First-principles data

Compound	System	Method	Hirshfeld charge on each CH2 group [e]	Hirshfeld charge on the C atom that bears no H [e]	Hirshfeld spin population on each CH2 group	Hirshfeld spin population on the C atom that bears no H
gaseous CH2=C=CH2⁺	doublet, cation of: allene	ωB97X-D3(BJ)	0.42	0.17	0.38	0.24